Q: What does LDA give for Al4AsSb3 (P3m1) (remark: doubtful: the gap is so narrow that the bands may be inverted)?
A: The electron band mass is 0.11 m_0.

Q: What does r2SCAN give for rhombohedral LuGaB₂O₆ (R-3)?
A: The electron band mass is 0.58 m_0.

Q: What does r2SCAN give for ZrSi2C3 (Pmm2)?
A: The electron band mass is 0.37 m_0.

Task: estimate the TASK result for rhombohedral zinc hafnium fluoride (ZnHfF₆) (R-3).
Answer: electron band mass 2.68 m_0

Q: What does r2SCAN give for rhombohedral Zr₅SiN₈ (R-3m)?
A: The electron band mass is 0.38 m_0.

Q: What does LDA+U give for ZnAg2SiS4 (Pmn21)?
A: The electron band mass is 0.19 m_0.

Task: estimate the revTPSS result for orthorhombic InAlPSb (P222₁).
Answer: electron band mass 0.10 m_0

Task: estimate the PBEsol result for RbPbIrH6 (P3m1).
Answer: electron band mass 0.75 m_0